Simulation summary

RhVGe in Pnma, (210) slab | r2SCAN | γ_surf: 1.85 J m-2
Sc2FeNi4AlB2 in P4/mbm | r2SCAN | ΔHf: -0.54 eV/atom
Ti2Al2YLuSr2O12 in P1 | HSE06 | computed band gap: 4.91 eV
Rh6CoFe7 in R-3, (3-2-12) slab | r2SCAN | work function Φ: 4.73 eV
ZnFe3 in P6_3/mmc | PBEsol | ΔHf: 0.08 eV/atom
Mn2O3 in Pbca | r2SCAN+U | mass per unit volume: 4.94 g/cm³ | energy relative to the most stable decomposition products: -12 meV/atom; vs experiment: density 4.89 g/cm³ (α, 298 K)
BaB2F8 in Fddd | r2SCAN | total magnetic moment per atom: 0.00 μB per atom
SnWO3 in P4/nmm | r2SCAN+rVV10 (remark: the magnetic order is undecided) | maximum atomic magnetic moment μ_max: 0.13 μB | net magnetization: 0.03 T | Fermi-level spin polarization magnitude: 14 % | energy of the lowest non-ferromagnetic order relative to the ferromagnetic state: 3 meV per magnetic atom